At the r2SCAN+rVV10 level, glassy La₁₆.₂Te₁₉.₈O₆₄ (remark: a learned potential made the glass; this method failed its lab check; its conductivities tend to be low) shows an Allen–Feldman thermal conductivity κAF at T = 600 K of 0.554 W m-1 K-1.